## TaCr3CN3 (P3m1, no. 156), -0.8% uniaxial strain along [0001]
GGA-PBEsol results
cell parameter a: 2.767 angstrom
cell parameter along the c axis: 10.47 angstrom
crystal density: 9.348 g/cm³
average nearest-neighbor distance: 2.036 angstrom
shortest N–neighbor distance in the first coordination shell: 2.013 angstrom
first-shell N bond distance (max.): 2.181 angstrom

## Al2PtTi (Fm-3m, no. 225), at 4.5 GPa
GGA-PBEsol results
cell parameter a: 6.131 angstrom
crystal density: 8.557 g/cm³
average nearest-neighbor distance: 2.655 angstrom
mean distance between the platinum site and the 8 closest atoms: 2.655 angstrom

## NbTiO4 (Cmmm, no. 65), -0.75% uniaxial strain along [100]
GGA-PBEsol results
cell parameter a: 6.571 angstrom
lattice constant b: 6.753 angstrom
cell parameter along the c axis: 2.963 angstrom
crystal density: 5.173 g/cm³
average nearest-neighbor distance: 1.976 angstrom
shortest Nb–neighbor distance in the first coordination shell: 1.998 angstrom

## NaMn5F12 (Cmmm)
PBE+U results
cell parameter a: 6.921 angstrom
lattice constant b: 7.072 angstrom
cell parameter along the c axis: 9.964 angstrom

## 2H-MnBaO3 (P63/mmc, no. 194), at 1.5 GPa
GGA-PBEsol results
remark: not the ground state
cell parameter a: 5.638 angstrom
cell parameter along the c axis: 4.834 angstrom
crystal density: 5.997 g/cm³
average nearest-neighbor distance: 2.083 angstrom
shortest Ba–neighbor distance in the first coordination shell: 2.824 angstrom
first-shell Ba bond distance (max.): 3.008 angstrom
expt.: MnBaO3 (BaNiO3 type, P63/mmc) at ambient pressure: a = 5.7, c = 4.8 Å (low-temperature form); MnBaO3 (β, hexagonal, P63/mmc) at ambient pressure: density = 6.07 g/cm³ (pycnometry)

## Ru2GdBGe (Cmcm, no. 63)
PBE+U results
cell parameter a: 4.027 angstrom
lattice constant b: 11.15 angstrom
cell parameter along the c axis: 7.313 angstrom

## WS2 (P63/mmc, no. 194), -1% biaxial strain in the (0001) plane
PBE+D3(BJ) results
cell parameter a: 3.122 angstrom
cell parameter along the c axis: 12.17 angstrom
crystal density: 8.015 g/cm³
average nearest-neighbor distance: 2.401 angstrom
shortest S–neighbor distance in the first coordination shell: 2.401 angstrom
first-shell S bond distance (max.): 2.401 angstrom
expt.: unstrained WS2 (hexagonal, P63/mmc): a = 3.155, c = 12.35 Å, density = 7.5 g/cm³ (298 K)

## Sn4S7Se (Cm), -2% uniaxial strain along [001]
PBE+D3(BJ) results
cell parameter a: 13.34 angstrom
lattice constant b: 3.708 angstrom
cell parameter along the c axis: 12.52 angstrom
crystal density: 4.736 g/cm³
average nearest-neighbor distance: 2.569 angstrom
shortest Se–neighbor distance in the first coordination shell: 2.675 angstrom